DFT results

compound  case  functional  remark  standard reduction potential on the SHE scale [V]
the aqueous half-reaction [MoO2F2(OH)(H2O)]⁻ + e⁻ ⇌ [MoOF2(OH)3]²⁻  -  PBE0-D3(BJ)/SMD//B3LYP-D4 with 12 explicit outer waters  the method's mean absolute error on like measurements is 0.19 V  -0.04
aqueous half-reaction [Ru(C2H3O2)(H2O)5]²⁺ + e⁻ ⇌ [Ru(C2H3O2)(H2O)5]⁺  ligand, in any protonation state: acetate  PBE0-D3(BJ)/SMD//B3LYP-D4 with no outer waters and a literature proton hydration energy  the same calculation in ωB97M-V/SMD missed its lab check; the method's mean absolute error on like measurements is 0.38 V  0.27
aqueous half-reaction [MoO3Cl2(H2O)]²⁻ + H⁺ + e⁻ ⇌ [MoO2Cl2(OH)]²⁻ + H2O  -  ωB97M-V/C-PCM//B3LYP-D4 with no outer waters  the same calculation in ωB97M-V/SMD missed its lab check  0.18
aqueous half-reaction [MoOF5(OH)]²⁻ + e⁻ ⇌ [MoOF5(OH)]³⁻  -  ωB97M-V/C-PCM//B3LYP-D4 with no outer waters and a literature proton hydration energy  the same calculation in ωB97M-V/SMD missed its lab check  -1.10
aqueous half-reaction [Fe(OH)4]⁻ + H⁺ + e⁻ ⇌ [Fe(OH)3(H2O)]⁻  -  ωB97M-V/C-PCM//B3LYP-D4 with no outer waters  the same calculation in ωB97M-V/SMD missed its lab check  -0.03
aqueous half-reaction [WO2Cl2(H2O)2] + H⁺ + e⁻ ⇌ [WOCl2(OH)(H2O)2]  -  r2SCAN-D4/SMD//B3LYP-D4 with 12 explicit outer waters  the method's mean absolute error on like measurements is 0.30 V  0.01
aqueous half-reaction [MoO(OH)4]⁻ + H2O + H⁺ + e⁻ ⇌ [Mo(OH)5(H2O)]⁻  -  PBE0-D3(BJ)/SMD//B3LYP-D4 with no outer waters  the same calculation in ωB97M-V/SMD missed its lab check; the method's mean absolute error on like measurements is 0.38 V  -0.95
half-reaction [SnF3(H2O)3]⁺(aq) + 2 e⁻ → [SnF3]⁻(aq) + 3 H2O  -  PBE0-D3(BJ)/SMD//B3LYP-D4 with 12 explicit outer waters  the method's mean absolute error on like measurements is 0.19 V  0.19
aqueous half-reaction [Cu(CH2N5)(H2O)5]⁺ + e⁻ ⇌ [Cu(CH2N5)(H2O)] + 4 H2O  ligand, in any protonation state: 5-aminotetrazolate  ωB97M-V/C-PCM//B3LYP-D4 with no outer waters and a literature proton hydration energy  the same calculation in ωB97M-V/SMD missed its lab check  0.78
aqueous half-reaction [AsO(OH)3] + 2 e⁻ ⇌ [AsO2(OH)]²⁻ + H2O  -  r2SCAN-D4/SMD//B3LYP-D4 with no outer waters and a literature proton hydration energy  the same calculation in ωB97M-V/SMD missed its lab check; the method's mean absolute error on like measurements is 0.26 V  -0.55
half-reaction [V(OH)2(H2O)4]⁺(aq) + H⁺(aq) + e⁻ → [V(OH)(H2O)5]⁺(aq)  -  PBE0-D3(BJ)/SMD//B3LYP-D4 with 12 explicit outer waters  the method's mean absolute error on like measurements is 0.19 V  -0.27
aqueous half-reaction [Co(C2H3O2)(H2O)5]²⁺ + e⁻ ⇌ [Co(C2H3O2)(H2O)5]⁺  ligand, in any protonation state: acetate  ωB97M-V/C-PCM//B3LYP-D4 with no outer waters and a literature proton hydration energy  the same calculation in ωB97M-V/SMD missed its lab check  2.69
aqueous half-reaction [Ni(H2O)6]³⁺ + e⁻ ⇌ [Ni(H2O)6]²⁺  -  ωB97M-V/C-PCM//B3LYP-D4 with no outer waters and a literature proton hydration energy  the same calculation in ωB97M-V/SMD missed its lab check  4.70
aqueous half-reaction [Te(OH)6] + 2 e⁻ ⇌ [TeO2(OH)2]²⁻ + 2 H2O  -  PBE0-D3(BJ)/SMD//B3LYP-D4 with 12 explicit outer waters  the method's mean absolute error on like measurements is 0.19 V  0.51
half-reaction [RuF(OH)2(H2O)3]⁺(aq) + H⁺(aq) + e⁻ → [RuF(OH)(H2O)4]⁺(aq)  -  ωB97M-V/SMD//B3LYP-D4 with no outer waters  this method missed its lab check; the method's mean absolute error on like measurements is 0.49 V  1.22
aqueous half-reaction [Ru(C5H7O2)(H2O)4]²⁺ + e⁻ ⇌ [Ru(C5H7O2)(H2O)4]⁺  ligand, in any protonation state: acetylacetonate  r2SCAN-D4/SMD//B3LYP-D4 with no outer waters and a literature proton hydration energy  the same calculation in ωB97M-V/SMD missed its lab check; the method's mean absolute error on like measurements is 0.26 V; a structure keeps a stray imaginary mode  -0.04
the aqueous half-reaction [Ce(H2PO4)(H2O)8]³⁺ + e⁻ ⇌ [Ce(H2PO4)(H2O)7]²⁺ + H2O  ligand, in any protonation state: phosphate  ωB97M-V/C-PCM//B3LYP-D4 with no outer waters and a literature proton hydration energy  the same calculation in ωB97M-V/SMD missed its lab check  2.66
aqueous half-reaction [Ir(OH)6]²⁻ + H⁺ + e⁻ ⇌ [Ir(OH)5(H2O)]²⁻  -  r2SCAN-D4/SMD//B3LYP-D4 with no outer waters  the same calculation in ωB97M-V/SMD missed its lab check; the method's mean absolute error on like measurements is 0.26 V  -0.36
cathodic half-reaction converting [VOF2(H2O)3]⁺ to neutral [VOF2(H2O)3] in aqueous media  -  ωB97M-V/SMD//B3LYP-D4 with no outer waters and a literature proton hydration energy  this method missed its lab check; the method's mean absolute error on like measurements is 0.49 V  1.86
aqueous half-reaction [SeO3(OH)]⁻ + 2 H⁺ + 2 e⁻ ⇌ [SeO2(OH)]⁻ + H2O  -  ωB97M-V/C-PCM//B3LYP-D4 with no outer waters  the same calculation in ωB97M-V/SMD missed its lab check  0.87
cathodic half-reaction converting [VCl2(H2O)4]⁺ to neutral [VCl2(H2O)4] in aqueous media  -  PBE0-D3(BJ)/SMD//B3LYP-D4 with 12 explicit outer waters  the method's mean absolute error on like measurements is 0.19 V  -0.08
aqueous half-reaction [VO2Cl2(OH)]²⁻ + H⁺ + e⁻ ⇌ [VOCl2(OH)2]²⁻  -  LC-ωPBE-D3(BJ)/SMD//B3LYP-D4 with no outer waters  the same calculation in ωB97M-V/SMD missed its lab check; the method's mean absolute error on like measurements is 0.44 V  0.99
the aqueous half-reaction [Cu(C5H7NO4)(H2O)3] + e⁻ ⇌ [Cu(C5H7NO4)(H2O)]⁻ + 2 H2O  ligand, in any protonation state: L-glutamate  r2SCAN-D4/SMD//B3LYP-D4 with no outer waters and a literature proton hydration energy  the same calculation in ωB97M-V/SMD missed its lab check; the method's mean absolute error on like measurements is 0.26 V  -0.30
aqueous half-reaction [MoCl3(OH)(H2O)2] + e⁻ ⇌ [MoCl3(OH)(H2O)2]⁻  -  LC-ωPBE-D3(BJ)/SMD//B3LYP-D4 with no outer waters and a literature proton hydration energy  the same calculation in ωB97M-V/SMD missed its lab check; the method's mean absolute error on like measurements is 0.44 V  0.18
aqueous half-reaction [MoOCl(OH)2(H2O)2] + e⁻ ⇌ [MoCl(OH)4(H2O)]⁻  -  ωB97M-V/SMD//B3LYP-D4 with 12 explicit outer waters  the method's mean absolute error on like measurements is 0.19 V  -0.36
aqueous half-reaction [VO2Cl(H2O)3] + H⁺ + e⁻ ⇌ [VOCl(OH)(H2O)2] + H2O  -  r2SCAN-D4/SMD//B3LYP-D4 with no outer waters  the same calculation in ωB97M-V/SMD missed its lab check; the method's mean absolute error on like measurements is 0.26 V  0.50
aqueous half-reaction [AuCl(H2O)3]²⁺ + 2 e⁻ ⇌ [AuCl(H2O)] + 2 H2O  -  DLPNO-CCSD(T)/CBS//B3LYP-D4 plus ωB97M-V/SMD solvation with no outer waters and a literature proton hydration energy  the same calculation in ωB97M-V/SMD missed its lab check; the method's mean absolute error on like measurements is 0.29 V  2.07
aqueous half-reaction [MoO(OH)2(H2O)3]⁺ + e⁻ ⇌ [Mo(OH)4(H2O)2]  -  ωB97M-V/SMD//B3LYP-D4 with 12 explicit outer waters  the method's mean absolute error on like measurements is 0.19 V  -0.33
aqueous half-reaction [PtCl(OH)3(H2O)2] + 2 H⁺ + 2 e⁻ ⇌ [PtCl(OH)(H2O)2] + 2 H2O  -  DLPNO-CCSD(T)/CBS//B3LYP-D4 plus ωB97M-V/SMD solvation with no outer waters  the same calculation in ωB97M-V/SMD missed its lab check; the method's mean absolute error on like measurements is 0.29 V  1.13
aqueous half-reaction [MoOF3(OH)(H2O)]⁻ + e⁻ ⇌ [MoF3(OH)3]²⁻  -  r2SCAN-D4/SMD//B3LYP-D4 with no outer waters and a literature proton hydration energy  the same calculation in ωB97M-V/SMD missed its lab check; the method's mean absolute error on like measurements is 0.26 V; a species may have a lower form  -1.38
cathodic half-reaction converting [FeCl2(H2O)4]⁺ to neutral [FeCl2(H2O)4] in aqueous media  -  ωB97M-V/SMD//B3LYP-D4 with no outer waters and a literature proton hydration energy  this method missed its lab check; the method's mean absolute error on like measurements is 0.49 V  1.22
half-reaction [WO(OH)2(H2O)3]⁺(aq) + H⁺(aq) + e⁻ → [W(OH)3(H2O)3]⁺(aq)  -  PBE0-D3(BJ)/SMD//B3LYP-D4 with no outer waters  the same calculation in ωB97M-V/SMD missed its lab check; the method's mean absolute error on like measurements is 0.38 V  -0.67